{"formula": "trigonal Pd₂Cu₂InSnBi₂", "sg": "P3m1, No. 156", "case": "1:1 superlattice", "xc": "PET-MAD-S 1.6 (machine-learned potential)", "bulk modulus B_0 [GPa]": 86}
{"formula": "CsSnBrCl₂ perovskite", "sg": "P4/mmm, No. 123", "xc": "DFT (PBEsol)", "bulk modulus B_0 [GPa]": 25}
{"formula": "monoclinic Si₃GeSn₂", "sg": "Cm, No. 8", "xc": "MACE-MPA-0 (machine-learned potential)", "bulk modulus B_0 [GPa]": 66}
{"formula": "HfTiPdZn", "sg": "P4/mmm", "case": "2 + 2 superlattice", "xc": "MACE-MPA-0 (machine-learned potential)", "bulk modulus B_0 [GPa]": 111}
{"formula": "Rb4KNaAu2O2", "sg": "P4/mmm", "case": "1 + 1 superlattice", "xc": "SevenNet-l3i5 (machine-learned potential)", "bulk modulus B_0 [GPa]": 16}
{"formula": "CoPtNi4Cu2", "sg": "P3m1", "case": "1 + 1 superlattice", "xc": "PET-OMat-S (machine-learned potential)", "bulk modulus B_0 [GPa]": 189}
{"formula": "trigonal ordered Al₀.₅Ga₀.₅As", "sg": "P3m1, No. 156", "case": "1:1 superlattice", "xc": "GFN1-xTB (tight binding)", "bulk modulus B_0 [GPa]": 61}
{"formula": "Mn2CuCoSnGe", "sg": "P3m1", "case": "2 + 2 superlattice", "xc": "PET-OMat-S (machine-learned potential)", "bulk modulus B_0 [GPa]": 94}